Calculated properties

## Sc2In2GaN5 (R3m)
PBEsol results
volume per atom: 11 Å3/atom

## Ga2InP2As (Imm2, #44), uniaxially strained by +1.2% along [100]
PBE results
volume per atom: 24 Å3/atom